| Crystal | Case | Functional | Remark | Result |
|---|---|---|---|---|
| non-crystalline Ga2O3 | Ga atom (with a share of the trapped electrons; neighbours O at 1.85, 1.93 and 1.99 Å; nearest metal Ga at 2.47 Å; 1.46 Å from the defect) at an O vacancy with one H 2.4 Å away (charge -1; as H on metal; the missing O was bonded to 4 Ga; the metals nearest to the vacant site are Ga at 1.2 Å, Ga at 1.5 Å, Ga at 3.2 Å, Ga at 3.4 Å and Ga at 3.4 Å) | LAK ΔSCF on r2SCAN geometries | not checked against measurements; a learned potential made the glass; metals trap two of the electrons; without the cell's charged background, about 0.2 eV higher per unit of positive charge | core-level Ga 2p binding-energy shift (relative to its element's mean in the defect-free film) -0.14 eV |
| non-crystalline In-Ga oxide of metal composition In:Ga = 2:1 | Ga atom (neighbours O at 1.80, 1.84, 1.87 and 1.94 Å; nearest metal Ga at 2.80 Å; 3.7 Å from the defect) at interstitial H (charge +1; as a hydroxyl; nearest metals Ga at 2.5 Å, In at 2.7 Å, In at 2.8 Å, Ga at 3.1 Å and In at 3.1 Å) | r2SCAN ΔSCF | not checked against measurements; a learned potential made the glass; includes a lasting rearrangement of the glass; without the cell's charged background, about 0.2 eV higher per unit of positive charge | core-level Ga 2p binding-energy shift (relative to its element's mean in the defect-free film) 0.07 eV |
| non-crystalline Ga-Zn oxide of metal composition Ga:Zn = 2:1 | metal atom (of those within 4 Å) whose 1s level changes most at an O vacancy (charge +2) | r2SCAN ΔSCF | not checked against measurements; a learned potential made the glass; without the cell's charged background, about 0.2 eV higher per unit of positive charge; some sites include a lasting rearrangement of the glass | core-level Ga 2p binding-energy shift (relative to its element's mean in the defect-free film, mean over 22 sites where that is Ga) 0.56 eV; core-level Ga 2p binding-energy shift (relative to its element's mean in the defect-free film, lowest of 22 sites where that is Ga) -0.18 eV; core-level Ga 2p binding-energy shift (relative to its element's mean in the defect-free film, highest of 22 sites where that is Ga) 1.08 eV; core-level Zn 2p binding-energy shift (relative to its element's mean in the defect-free film, mean over 12 sites where that is Zn) 0.48 eV; core-level Zn 2p binding-energy shift (relative to its element's mean in the defect-free film, lowest of 12 sites where that is Zn) -0.42 eV; core-level Zn 2p binding-energy shift (relative to its element's mean in the defect-free film, highest of 12 sites where that is Zn) 1.08 eV |